First-principles data

r2SCAN with semicore states gives an O atom (bonded to 2 In and 1 Zn at 1.92 to 2.20 Å) in a-InGaZnO$_{4}$ (cooling rate 270 K/ps) (melt-quench model no. 1, without defects) (remark: such values missed their lab check; a learned potential made the glass) a ¹⁷O QCC (C_Q) of 3.86 MHz.